Computed values

* (O2)AuF6 (No. 2): r2SCAN+rVV10 magnetisation μ_0M 0.10 T
* Y4Rh7P6 (No. 229): DFT (r2SCAN) 4d-projected local density of states at the Fermi level per eV per yttrium atom 0.26, 4d-projected local density of states at the Fermi level per eV per rhodium atom 0.54, 3p-projected local density of states at the Fermi level per eV per phosphorus atom 0.25
* V2Ni5Rh2 (P-1): DFT (r2SCAN) ε_1 at 633 nm -9.5, imaginary part of the dielectric function at 633 nm 40
* CsRbKSb (No. 164): r2SCAN+rVV10 density-of-states mass of conduction electrons 0.19 m_e, CB effective density of states at 300 K 2.2e+18 cm⁻³, energy difference between the first and second conduction bands 1.71 eV, hole eff. mass 2.6 m_e, m_h* (DOS) 5.8 m_e, hole effective density of states (Nv) at 300 K 3.5e+20 cm⁻³
* Pd2AuBr6 (No. 12): r2SCAN+rVV10 first-neighbor distance r(Pd–Br) 2.44 angstrom, first-neighbor distance r(Au–Br) 2.58 angstrom
* TiPd6Zn5 (P2/m): DFT (r2SCAN) ħω_p 3.62 eV, Fermi-surface rms average of v_F 4.67 ×10⁵ m/s, electrical resistivity times electron MFP 19.6 ×10⁻¹⁶ Ω m², ħω_p,min 2.79 eV, maximum plasma energy ħω_p 4.64 eV, ρ_0λ along the best axis 12.9 ×10⁻¹⁶ Ω m²
* inverse Heusler Fe2MnGa: DFT (r2SCAN) ε_1 at 633 nm 1.5, imaginary part of the dielectric function at 633 nm 15
* Sc8FeCu2 (C2/m): DFT (r2SCAN) first-neighbor distance r(Sc–Cu) 2.56 angstrom, first-neighbor distance r(Sc–Fe) 2.63 angstrom
* Ag2PtBr6 (No. 148): r2SCAN+rVV10 mean Bader charge on silver atoms 0.53 e, mean Bader charge on platinum atoms 0.65 e, mean Bader charge on bromine atoms -0.28 e
* La2Co2O7 (No. 82): r2SCAN+U E(VB) − E(VB−1) in the spin channel of the valence-band maximum 0.00 eV
* Ti6C3ON2 (C2/m): DFT (r2SCAN) Im ε_inter at ħω = 0.5 eV 66, Im ε_inter at ħω = 0.75 eV 40, Im ε_inter at ħω = 1 eV 16, Im ε_inter at ħω = 1.25 eV 11, Im ε_inter at ħω = 1.5 eV 8.1, Im ε_inter at ħω = 2 eV 6.1
* CsAgBrF (P63mc): r2SCAN+rVV10 fluorine 2p occupation number per atom 5.8, fluorine 2p band centre (filled states only, valence band top at zero) -2.35 eV
* K3Sm3NpS8 (No. 166): r2SCAN+rVV10 effective mass of holes in the a–b plane 5.9 m_e
* NiCrTe3 (No. 148): DFT (r2SCAN) calculated band gap with SOC 0.00 eV
* TlMnBr2F (No. 123): hybrid DFT (HSE06) max abs(m) in Mn atomic spheres 4.08 Bohr magnetons
* Pt6Cu5Au (No. 71): DFT (r2SCAN) reflectivity at 450 nm 56 %, reflectivity at 550 nm 63 %, reflectivity at 633 nm 68 %, reflectivity at 650 nm 69 %
* La3Ni3Si7 (No. 38): DFT (r2SCAN) absorption cross section per particle volume (C_abs/V) for a small sphere immersed in water, 400 to 700 nm 15 μm²/μm³, absorption cross section per particle volume (C_abs/V) for a small sphere immersed in water, 700 to 1350 nm 4.7 μm²/μm³
* Zr4C3P (P63/mmc): DFT (r2SCAN) ħω_p 3.72 eV, Fermi-surface rms average of v_F 6.43 ×10⁵ m/s, electrical resistivity times electron MFP 22.9 ×10⁻¹⁶ Ω m², ħω_p,min 1.60 eV, maximum plasma energy ħω_p 4.41 eV, ρ_0λ along the best axis 16.2 ×10⁻¹⁶ Ω m²
* SrPdGa3 (I4mm): DFT (r2SCAN) (remark: metallic, and in good metals electrons carry most of the heat) Wiedemann–Franz estimate of κ_e at T = 300 K 44 W m⁻¹ K⁻¹, K/μ 2.24, longitudinal sound velocity v_L 4.17 km s⁻¹, S-wave velocity V_S 2.20 km s⁻¹, mean acoustic wave velocity 2.46 km s⁻¹, Debye temperature 268 K, minimum lattice thermal conductivity 0.64 W m⁻¹ K⁻¹
* Rb3K(O2)4 (I-42m): DFT (r2SCAN) K-site V_zz -0.37 ×10²¹ V/m², potassium electric field gradient (EFG) asymmetry parameter 0.04, K NQCC (absolute value) 0.537 MHz, position of the highest-frequency peak in the potassium NQR spectrum 0.269 MHz
* strontium nitride (Sr3N2) (No. 206): DFT (r2SCAN) bulk modulus 55 GPa
* Ca4MgRh (C2/c): DFT (r2SCAN) Mg-site V_zz -0.44 ×10²¹ V/m², magnesium electric field gradient (EFG) asymmetry parameter 0.54, Mg NQCC (absolute value) 2.12 MHz, position of the highest-frequency peak in the magnesium NQR spectrum 0.606 MHz, Rh-site V_zz -11.4 ×10²¹ V/m², rhodium electric field gradient (EFG) asymmetry parameter 0.44
* FrP2IO8 (C2/m): DFT (r2SCAN) E above hull 25 meV atom⁻¹, density 4.40 g cm⁻³, formation energy per atom including spin-orbit coupling -1.661 eV atom⁻¹
* AcVAsO6 (P312): r2SCAN+U E above hull 66 meV atom⁻¹, density 6.36 g cm⁻³, formation energy per atom including spin-orbit coupling -2.584 eV atom⁻¹